Computed values

Formula & Space group & Theory & Remark & Result \\
\hline
PbSnTe2 & R3m & r²SCAN+rVV10 and r²SCAN & signs depend on the cell's orientation & piezoelectric charge coefficient d15 -66.6 pC/N; piezoelectric charge coefficient d22 26.9 pC/N; piezoelectric charge coefficient d31 9.8 pC/N; piezoelectric charge coefficient d33 -80.2 pC/N \\
Y3MgAlS7 & P63 & r2SCAN & signs depend on the cell's orientation & piezoelectric charge coefficient d14 1.4 pC/N; piezoelectric charge coefficient d15 0.7 pC/N; piezoelectric charge coefficient d31 1.2 pC/N; piezoelectric charge coefficient d33 -9.8 pC/N \\
Ba3Y4O9 & R32 & r2SCAN & signs depend on the cell's orientation & piezoelectric charge coefficient d11 -0.4 pC/N; piezoelectric charge coefficient d14 4.8 pC/N \\
Ti5O9 & P1 & r²SCAN+U and HSE06 & signs depend on the cell's orientation & piezoelectric charge coefficient d11 -0.4 pC/N; piezoelectric charge coefficient d12 -2.8 pC/N; piezoelectric charge coefficient d13 2.1 pC/N; piezoelectric charge coefficient d14 -0.5 pC/N; piezoelectric charge coefficient d15 -8.8 pC/N; piezoelectric charge coefficient d16 -6.8 pC/N \\
Cu2FeSiS4 & Pmn21 & r²SCAN and HSE06 & signs depend on the cell's orientation & piezoelectric charge coefficient d15 0.3 pC/N; piezoelectric charge coefficient d24 -2.2 pC/N; piezoelectric charge coefficient d31 -1.6 pC/N; piezoelectric charge coefficient d32 -1.0 pC/N; piezoelectric charge coefficient d33 2.2 pC/N \\
Cd2BeO3 & Cmc21 & r2SCAN & signs depend on the cell's orientation & piezoelectric charge coefficient d15 9.5 pC/N; piezoelectric charge coefficient d24 6.2 pC/N; piezoelectric charge coefficient d31 7.3 pC/N; piezoelectric charge coefficient d32 15.0 pC/N; piezoelectric charge coefficient d33 -25.0 pC/N \\
MgSnN2 & I-42d & r2SCAN & signs depend on the cell's orientation & piezoelectric charge coefficient d14 5.3 pC/N; piezoelectric charge coefficient d36 6.7 pC/N \\
Ni2VO3(PO4) & Cm & r²SCAN+U and HSE06 & signs depend on the cell's orientation & piezoelectric charge coefficient d31 -1.7 pC/N; piezoelectric charge coefficient d32 -2.7 pC/N; piezoelectric charge coefficient d33 4.2 pC/N; piezoelectric charge coefficient d35 2.0 pC/N \\
CaFeTeO6 & P312 & r²SCAN+U and PBEsol+U & signs depend on the cell's orientation & piezoelectric charge coefficient d14 -4.8 pC/N; piezoelectric charge coefficient d22 -5.0 pC/N \\
TiV3O8 & P1 & r²SCAN+U and HSE06 & signs depend on the cell's orientation & piezoelectric charge coefficient d31 -0.4 pC/N; piezoelectric charge coefficient d32 0.2 pC/N; piezoelectric charge coefficient d33 1.2 pC/N; piezoelectric charge coefficient d34 0.3 pC/N; piezoelectric charge coefficient d35 1.7 pC/N; piezoelectric charge coefficient d36 1.2 pC/N \\
AgInTeSe & Cc & r²SCAN+rVV10 and r²SCAN & signs depend on the cell's orientation & piezoelectric charge coefficient d31 -2.4 pC/N; piezoelectric charge coefficient d32 2.6 pC/N; piezoelectric charge coefficient d33 0.0 pC/N; piezoelectric charge coefficient d35 1.6 pC/N \\
ZnMnO2 & I-42d & r²SCAN+U and HSE06 & signs depend on the cell's orientation & piezoelectric charge coefficient d14 13.8 pC/N; piezoelectric charge coefficient d36 16.2 pC/N \\
Be2SnGeAs4 & I-4 & r2SCAN & signs depend on the cell's orientation & piezoelectric charge coefficient d14 -1.7 pC/N; piezoelectric charge coefficient d15 -0.1 pC/N; piezoelectric charge coefficient d31 -0.1 pC/N; piezoelectric charge coefficient d36 -1.8 pC/N \\
NH4V(NH3)O(PO4) & P21 & r²SCAN+U+rVV10 and HSE06 & signs depend on the cell's orientation & piezoelectric charge coefficient d14 -7.0 pC/N; piezoelectric charge coefficient d16 7.6 pC/N; piezoelectric charge coefficient d21 3.9 pC/N; piezoelectric charge coefficient d22 0.2 pC/N; piezoelectric charge coefficient d23 -0.2 pC/N; piezoelectric charge coefficient d25 -0.5 pC/N \\
MgCd4O5 & I-4 & r2SCAN & signs depend on the cell's orientation & piezoelectric charge coefficient d14 19.8 pC/N; piezoelectric charge coefficient d15 14.6 pC/N; piezoelectric charge coefficient d31 7.3 pC/N; piezoelectric charge coefficient d36 18.3 pC/N \\
InAlCrF6 & C2 & r²SCAN+U and HSE06 & signs depend on the cell's orientation & piezoelectric charge coefficient d14 2.3 pC/N; piezoelectric charge coefficient d16 11.0 pC/N; piezoelectric charge coefficient d21 5.2 pC/N; piezoelectric charge coefficient d22 -3.0 pC/N; piezoelectric charge coefficient d23 5.2 pC/N; piezoelectric charge coefficient d25 0.0 pC/N \\
LaWN3 & R3c & r2SCAN & signs depend on the cell's orientation & piezoelectric charge coefficient d15 -301 pC/N; piezoelectric charge coefficient d22 -82.2 pC/N; piezoelectric charge coefficient d31 -1.0 pC/N; piezoelectric charge coefficient d33 -15.4 pC/N \\
Cu4Ge3SiO12 & Pmm2 & r²SCAN+rVV10 and HSE06 & signs depend on the cell's orientation & piezoelectric charge coefficient d15 -1.0 pC/N; piezoelectric charge coefficient d24 0.5 pC/N; piezoelectric charge coefficient d31 0.0 pC/N; piezoelectric charge coefficient d32 -0.2 pC/N; piezoelectric charge coefficient d33 0.0 pC/N \\
Gd5Y11O24 & P1 & r²SCAN and HSE06 & signs depend on the cell's orientation & piezoelectric charge coefficient d11 0.0 pC/N; piezoelectric charge coefficient d12 0.0 pC/N; piezoelectric charge coefficient d13 0.0 pC/N; piezoelectric charge coefficient d14 0.0 pC/N; piezoelectric charge coefficient d15 0.0 pC/N; piezoelectric charge coefficient d16 -0.1 pC/N \\
half-Heusler LaPdBi & - & r²SCAN+rVV10 and r²SCAN & signs depend on the cell's orientation & piezoelectric charge coefficient d14 5.9 pC/N \\
MgFe2PdO6 & R3 & r²SCAN+U and HSE06 & signs depend on the cell's orientation & piezoelectric charge coefficient d11 -1.3 pC/N; piezoelectric charge coefficient d14 -0.3 pC/N; piezoelectric charge coefficient d15 0.3 pC/N; piezoelectric charge coefficient d22 0.1 pC/N; piezoelectric charge coefficient d31 -1.2 pC/N; piezoelectric charge coefficient d33 2.2 pC/N \\
InAl3N4 & Cm & r2SCAN & signs depend on the cell's orientation & piezoelectric charge coefficient d11 1.5 pC/N; piezoelectric charge coefficient d12 -1.2 pC/N; piezoelectric charge coefficient d13 -0.3 pC/N; piezoelectric charge coefficient d15 7.0 pC/N; piezoelectric charge coefficient d24 -4.7 pC/N; piezoelectric charge coefficient d26 -2.2 pC/N \\
half-Heusler HfRhBi & - & r2SCAN & signs depend on the cell's orientation & piezoelectric charge coefficient d14 -6.7 pC/N \\
ZrNiSn half-Heusler & - & r2SCAN & signs depend on the cell's orientation & piezoelectric charge coefficient d14 -1.2 pC/N \\
CdSiN2 & I-42d & r2SCAN & signs depend on the cell's orientation & piezoelectric charge coefficient d14 4.3 pC/N; piezoelectric charge coefficient d36 4.6 pC/N \\
SrAsO3 & P1 & r2SCAN & signs depend on the cell's orientation & piezoelectric charge coefficient d31 4.4 pC/N; piezoelectric charge coefficient d32 1.1 pC/N; piezoelectric charge coefficient d33 -4.6 pC/N; piezoelectric charge coefficient d34 -14.7 pC/N; piezoelectric charge coefficient d35 -6.6 pC/N; piezoelectric charge coefficient d36 7.1 pC/N \\
InCrVF6 & P312 & r²SCAN+U and HSE06 & signs depend on the cell's orientation & piezoelectric charge coefficient d14 0.3 pC/N; piezoelectric charge coefficient d22 -3.1 pC/N \\
MgCd2ZnTe4 & I-4 & r²SCAN+rVV10 and r²SCAN & signs depend on the cell's orientation & piezoelectric charge coefficient d14 -4.1 pC/N; piezoelectric charge coefficient d15 0.5 pC/N; piezoelectric charge coefficient d31 0.2 pC/N; piezoelectric charge coefficient d36 -3.3 pC/N \\
Zn4Te3Se & P-43m & r²SCAN+rVV10 and r²SCAN & signs depend on the cell's orientation & piezoelectric charge coefficient d14 1.3 pC/N \\
Dy3NiGaS7 & P63 & r²SCAN and HSE06 & signs depend on the cell's orientation & piezoelectric charge coefficient d14 0.3 pC/N; piezoelectric charge coefficient d15 3.6 pC/N; piezoelectric charge coefficient d31 3.4 pC/N; piezoelectric charge coefficient d33 -10.6 pC/N \\
HgZnTe2 & Cm & r²SCAN+rVV10 and r²SCAN & signs depend on the cell's orientation & piezoelectric charge coefficient d31 0.2 pC/N; piezoelectric charge coefficient d32 -1.5 pC/N; piezoelectric charge coefficient d33 1.1 pC/N; piezoelectric charge coefficient d35 -2.2 pC/N \\
WMo3Se8 & P-6m2 & r²SCAN+rVV10 and r²SCAN & signs depend on the cell's orientation & piezoelectric charge coefficient d22 0.3 pC/N \\